Computed values

[PET-OMat-S (machine-learned potential)] Ta3V8W in R3m, rhombohedral, -1.2% (0001) biaxial strain: strain energy = 3.289 meV/atom, average in-plane normal stress (+ tensile, − compressive) = -3.077 GPa
[MACE-MPA-0 (machine-learned potential)] ordered W0.5Mo0.5Co3 in P-6m2, hexagonal, uniaxial [11-20] strain of +2%: strain energy = 5.188 meV/atom, uniaxial stress σ (positive in tension) = 6.982 GPa
[PET-OMat-S (machine-learned potential)] N4Si2Zr in Pm, monoclinic, -3.6% [010] uniaxial strain, lateral dimensions fixed: strain energy = 19.04 meV/atom, uniaxial stress σ (positive in tension) = -13.99 GPa
[PBEsol+D3(BJ)] ordered In0.5Ga0.5N in P3m1, trigonal, -1.5% [11-20] uniaxial strain, lateral dimensions fixed: strain energy = 2.855 meV/atom, uniaxial stress σ (positive in tension) = -4.092 GPa
[PET-MAD-S 1.6 (machine-learned potential)] ordered Sn0.25Ge0.75O2 in Cmmm, orthorhombic, -4.5% [001] uniaxial strain, lateral dimensions fixed: strain energy = 36.81 meV/atom, uniaxial stress σ (positive in tension) = -27.71 GPa
[PBEsol] CsAuBr2Cl in Cm, +3.38% shear strain between [100] and [010]: strain energy = 0.555 meV/atom, shear stress τ = 0.167 GPa
[MACE-MPA-0 (machine-learned potential)] CoFePt2Ni4 in Pmmm, +1.6% biaxial strain in the (001) plane, other dimensions held: strain energy = 8.757 meV/atom, average in-plane normal stress (+ tensile, − compressive) = 6.778 GPa
[r2SCAN] tiemannite (mercury selenide), +2.4% equibiaxial strain in (001), other strain components zero: strain energy = 10.27 meV/atom, average in-plane normal stress (+ tensile, − compressive) = 2.226 GPa
[MACE-MPA-0+D3(BJ) (machine-learned potential)] T2-Al2C2Mg, +2.4% (0001) biaxial strain: strain energy = 15.73 meV/atom, average in-plane normal stress (+ tensile, − compressive) = 8.844 GPa
[MACE-MPA-0 (machine-learned potential)] MoN2Zr in P-3m1, trigonal, +2% [1-100] uniaxial strain, lateral dimensions fixed: strain energy = 5.019 meV/atom, uniaxial stress σ (positive in tension) = 6.838 GPa
[EAM (force field)] hexagonal Mg2Ni in P6222, +0.75% biaxial strain in the (10-10) plane: strain energy = 0.509 meV/atom, average in-plane normal stress (+ tensile, − compressive) = 0.552 GPa
[PBEsol] sinoite (disilicon dinitride oxide), +2% (100) biaxial strain: strain energy = 8.177 meV/atom, average in-plane normal stress (+ tensile, − compressive) = 5.683 GPa
[PET-OMat-S (machine-learned potential)] As2GaIn2Sb in Cm, monoclinic, +1.6% (100) biaxial strain: strain energy = 4.490 meV/atom, average in-plane normal stress (+ tensile, − compressive) = 1.479 GPa
[GFN1-xTB (tight binding)] CoNi3Si8 in Pmmm, orthorhombic, -1.5% (001) biaxial strain: strain energy = 2.338 meV/atom, average in-plane normal stress (+ tensile, − compressive) = -1.724 GPa
[SevenNet-l3i5 (machine-learned potential)] RhCo3 in P21/m, -3% biaxial strain in the (100) plane: strain energy = 13.40 meV/atom, average in-plane normal stress (+ tensile, − compressive) = -5.834 GPa
[PBEsol] AsGa6P2Sb3 in P3m1, trigonal, +1.5% [0001]/[11-20] shear strain: strain energy = 0.558 meV/atom, shear stress τ = 0.489 GPa
[MACE-MPA-0 (machine-learned potential)] ordered Sn0.375Si0.125Ge0.5 in Cm, monoclinic, -1% (001) biaxial strain: strain energy = 1.408 meV/atom, average in-plane normal stress (+ tensile, − compressive) = -0.839 GPa
[SevenNet-0 (machine-learned potential)] titanite (calcium titanium silicate) in C2/c, monoclinic, +4.5% equibiaxial strain in (100), other strain components zero: strain energy = 44.61 meV/atom, average in-plane normal stress (+ tensile, − compressive) = 12.26 GPa
[SevenNet-l3i5 (machine-learned potential)] Ni4TiSiO8 in F-43m, +0.8% uniaxial strain along [001]: strain energy = 0.342 meV/atom, uniaxial stress σ (positive in tension) = 1.348 GPa
[r2SCAN] Cu2O24P6TeTi3 in R3, rhombohedral, -1.5% (0001) biaxial strain: strain energy = 2.861 meV/atom, average in-plane normal stress (+ tensile, − compressive) = -2.282 GPa
[PET-OMat-S+D3(BJ) (machine-learned potential)] Sb2Te3 in Pnma, +3% biaxial strain in the (100) plane, other dimensions held: strain energy = 12.51 meV/atom, average in-plane normal stress (+ tensile, − compressive) = 1.901 GPa
[PET-MAD-S 1.6 (machine-learned potential)] Al3AsSb2 in Imm2, -3% biaxial strain in the (001) plane, other dimensions held: strain energy = 20.22 meV/atom, average in-plane normal stress (+ tensile, − compressive) = -4.227 GPa
[PBEsol] ordered Si0.5Ge0.5 in R-3m, rhombohedral, -1% (0001) biaxial strain: strain energy = 2.703 meV/atom, average in-plane normal stress (+ tensile, − compressive) = -2.015 GPa
[PET-OMat-S (machine-learned potential)] MnFePd3Co3 in P2/m, +4.5% biaxial strain in the (010) plane: strain energy = 14.12 meV/atom, average in-plane normal stress (+ tensile, − compressive) = 3.436 GPa
[PET-OMat-S (machine-learned potential)] CoNi7SiGe7 in Cm, +2.25% biaxial strain in the (100) plane: strain energy = 4.411 meV/atom, average in-plane normal stress (+ tensile, − compressive) = 2.135 GPa
[PBEsol] sodium arsenide in Fm-3m, cubic, -1.5% [110] uniaxial strain, lateral dimensions fixed: strain energy = 1.462 meV/atom, uniaxial stress σ (positive in tension) = -0.893 GPa
[r2SCAN] O5RuW in Amm2, orthorhombic, +1.5% equibiaxial strain in (100), other strain components zero (remark: doubtful: it includes the strain energy of another functional's geometry): strain energy = 5.413 meV/atom
[PBE+D3(BJ)] tellurium-I, -0.75% (11-20) biaxial strain: strain energy = 1.042 meV/atom, average in-plane normal stress (+ tensile, − compressive) = -0.714 GPa
[LDA] CaHf2O6Sr in I-42m, tetragonal, -3.6% equibiaxial strain in (001), other strain components zero: strain energy = 43.15 meV/atom, average in-plane normal stress (+ tensile, − compressive) = -16.41 GPa
[PBE] As2Br2HfTi, ultrathin sheet, isotropic in-plane strain of +4%: strain energy = 22.12 meV/atom, mean in-plane 2D stress (positive = tensile) = 2.138 N/m
[PBE] thortveitite-type scandium disilicate, +2% equibiaxial strain in (001), other strain components zero: strain energy = 9.441 meV/atom, average in-plane normal stress (+ tensile, − compressive) = 6.505 GPa
[SevenNet-0 (machine-learned potential)] CNZr2 in R-3m, rhombohedral, +1% (0001) biaxial strain: strain energy = 3.118 meV/atom, average in-plane normal stress (+ tensile, − compressive) = 3.880 GPa